InGaSb2 [Pmn21], mercury-on-indium substitution (site 2 of 2), 1 in 8 by HSE06 hybrid DFT => calculated E_LUMO − E_HOMO 0.000 eV
(0001)-oriented Au2Ni3Sn2 surface [R-3m], 13.5 Å film by HSE06 hybrid DFT (remark: doubtful) => work function Φ 4.7 eV